DFT results

LDA on r²SCAN+rVV10 geometries predicts that a free-standing ZrO2 slab (parent phase: polar orthorhombic Pca21, orientation: (001), cation layers: 2) (bulk polarization along c, 1×2 supercell, transfer of 1 O²⁻ per 53 Å² cell to the positive termination from the negative one, polarity assigned as cleaved) (remark: not checked against measurements; the film left that phase as it relaxed, and what it became depends on the search; rough, as the bare film leaves this phase) has an energy change relative to the bare film per pair of surface charges added (negative = favorable) of -1.570 eV.
HSE06 on r²SCAN+rVV10 geometries predicts that a free-standing Hf0.5Zr0.5O2 slab (parent phase: polar orthorhombic Pca21, orientation: (101), cation layers: 8) (c as the polar axis, Hf layers alternating with Zr layers, 37 Å² surface cell with 1 H⁺ bound to the negative side and 1 OH⁻ to the positive side) (remark: not checked against measurements; the bare film is only metastable) has a H2O uptake energy of the bare film, normalised to the number of charge pairs placed on its faces (negative if favourable) of -2.764 eV.
HSE06 on r²SCAN+rVV10 geometries predicts that an unsupported 6-cation-layer HfO2 (100) slab cleaved from the antipolar Pbca phase (reference cell for hkl: 10.0 × 5.2 × 5.0 Å, adsorbate loading per face: 2 HF per 26 Å²) (remark: not checked against measurements; the bare film is only metastable) has an adsorption energy per HF relative to the bare film (negative if favorable) of -2.269 eV.